First-principles data

Within r²SCAN, static, by perturbation theory, BeCO<sub>3</sub>·H<sub>2</sub>O in #1 is found to have a static Kurtz–Perry effective NLO coefficient d<sub>KP</sub> of 1.35 pm/V and a static SHG d<sub>max</sub> (parallel polarizations) of 2.33 pm/V.
caesium hexafluorotantalate in #148 was studied in r²SCAN, where its ρ equals 4.89 g/cm3.